r2SCAN gives tetragonal Na4Ag2O (P4/nmm) a bulk elastic modulus of 41 GPa.